{"formula": "solid Ir(thd)3", "case": "ordered C2/c representation of a disordered molecular crystal, 4-formula-unit primitive cell, hypothetically packed as in the analogous Sc compound", "xc": "rev-vdW-DF2", "mean Ir-O bond length [Å]": 2.016, "shortest intermolecular C-H contact [Å]": 2.67, "shortest intermolecular H-H contact [Å]": 2.14, "shortest intermolecular C-C contact [Å]": 3.42}